Computed values

- ScInN2 in R-3m, +1.2% uniaxial strain along [1-100]: PBE lattice constant a 3.313 Å, lattice constant c 15.73 Å, density 6.305 g/cm³, mean distance to the nearest neighbour 2.285 Å, shortest distance from Sc to its first shell of neighbours 2.266 Å, longest distance from Sc to its first shell of neighbours 2.290 Å
- monoclinic YSc<sub>5</sub>GaN<sub>7</sub> in No. 8, (001) biaxial strain, ε = +0.8%: PBEsol lattice constant a 10.63 Å, lattice constant b 3.204 Å, lattice constant c 9.590 Å, density 4.928 g/cm³, mean distance to the nearest neighbour 2.195 Å, shortest distance from Ga to its first shell of neighbours 2.091 Å